formula	system	functional	remark	reactant adsorption energy (negative if bound) [eV]	energy of the product relative to the separated reactants [eV]
bare Si(100), with buckled dimers (p(2×2))	reaction SiMe3(NMe2) → SiMe3* + NMe2* (dissociative adsorption), 1.18 nm² cell	HSE06-D3(BJ)//r²SCAN+rVV10	not checked against measurements	-1.87	-2.73